Calculated properties

[hybrid DFT (HSE06)] V_O with added N near the a-Hf₀.₅Zr₀.₅O₂/a-SiO₂ interface, 1.2 Å from interface 1 on the amorphous Hf₀.₅Zr₀.₅O₂ side (remark: one site in one model; the defect moves or rebonds away from this site; this method missed its lab check): isotropic N-14 hyperfine coupling of the atom with the most spin (charge state +3) = 10.3 MHz
[r²SCAN with HSE06 band edges] HfZrO₄ (P1̄), Ca at the Hf position, ordered structure, atoms exchanged with the bulk elements (remark: not checked against measurements): formation energy with Fermi level in mid gap = 3.72 eV, most stable charge with Fermi level in mid gap = -2 e
[r²SCAN on HSE06 geometries] wurtzite ZnO, pair made of Cu at the Zn position and an O monovacancy, charge 0, spin 1/2, about Cs symmetry, nucleus: Cu with 3 O at 1.91 to 1.95 Å, part of the defect and with the most spin (remark: not checked against measurements; this charge is never the stable one; the sign means little, as η is near 1): quadrupole coupling eQVzz/h of ⁶³Cu = 62.9 MHz
[a mean-field microkinetic model on optB88-vdW//rev-vdW-DF2 (worse than guessing on published processes)] RuH₂(PF₃)₄ + O₂ + NH₃ thermal ALD of Ru on an Ru(0001) substrate, reactants dosed in the order listed, doses: 10 Pa for 2 s then 100 Pa for 10 s then 100 Pa for 10 s, with 5 s purges (remark: this model missed its lab check; near this end, growth that counts as self-limited may still rise with the dose): lowest temperature of the ALD window (scanned from 50 to 400 °C) = 175 °C
[HSE06 on r²SCAN geometries] amorphous mixed oxide of indium, gallium and zinc in the atomic proportions 10:1:1, O atom (bonded to 3 In and 1 Zn; 3.85 Å from the defect) at interstitial H (charge -1; as a hydroxyl; nearest metals Zn at 2.5 Å, In at 2.6 Å, In at 2.8 Å, In at 2.9 Å and In at 3.3 Å) (remark: such values missed their lab check; a learned potential made the glass; it may ionize in a larger cell; metals trap two of the electrons, and in HSE06 such forms are almost never as stable as charge +1): quadrupole coupling C_Q of ¹⁷O = 4.45 MHz
[harmonic transition-state theory on rev-vdW-DF2] MoCl₄(ads) → MoCl₃(ads) + Cl(ads) on Mo(321) at a NH precoverage of 12.6 nm⁻², periodic surface cell of 1.11 square nanometres (remark: this method missed its lab check on clean surfaces' barriers; it may split as it lands; may be too fast, as any rise to the separated fragments isn't counted): log10 of the forward rate constant in s⁻¹ (200 °C) = 2.7, log10 of the forward rate constant in s⁻¹ (300 °C) = 4.4, log10 of the forward rate constant in s⁻¹ (400 °C) = 5.7
[harmonic transition-state theory on RPBE//rev-vdW-DF2] reaction Sc(MeCp)3* → Sc(cyclo[C(CH2)CHCHCHCH])(MeCp)2* + H* on Al/Sc-terminated Al3Sc(111) precovered with 6.9 H per nm², periodic surface cell of 2.03 square nanometres (remark: the surface itself rearranges; the barrier may be too high, as the path starts above the reactants' lowest state; the search may have missed a lower arrangement of the layer; may be too fast, as any rise to the separated fragments isn't counted; the reactant is unbound in this method, so this means little): log10 of the forward rate constant in s⁻¹ (200 °C) = -1.9, log10 of the forward rate constant in s⁻¹ (300 °C) = 0.7, log10 of the forward rate constant in s⁻¹ (400 °C) = 2.5
[HSE06 (partly with r²SCAN force constants) + T-matrix and Boltzmann transport] alpha-Al₂O₃ (R3̄c), Cu interstitial, q = +2, S = 1/2, n_def = 1 × 10²⁰ cm⁻³, T = 300 K, RTA solution, no scattering by free electrons or holes (remark: the same calculation in r2SCAN missed its lab check on dopants that give free carriers; the defect's scattering is probably a little low; leaves out scattering by the defect's spin or reorientation): phonon frequency (below which 50% of the heat is carried) = 3.9 THz, phonon mean free path (below which 50% of the heat is carried) = 52 nm